crystal  case  functional  remark  Bader charge of that N [e]
N_O in a-InGaZnO₄  defect with q = 0, N coordination: 2 × Zn (1.89, 1.92 Å) + 1 × In (2.09 Å)  r2SCAN  a learned potential made the glass  -1.10